Calculated properties

| Compound | Functional | Remark | Separation work [J/m^2] |
|---|---|---|---|
| Σ55 (756)[11-2] symmetric tilt grain boundary in fcc Rh | RPBE | not checked against measurements | 2.87 |
| Σ57 (227)[1-10] symmetric tilt grain boundary in CsCl-type RhAl | RPBE | not checked against measurements | 2.78 |
| the (10-12) twin boundary in WC-type MoP | DFT-PBEsol | not checked against measurements | 4.18 |
| (22-43)[1-100] symmetric tilt grain boundary in hcp Hf | RPBE | not checked against measurements | 2.86 |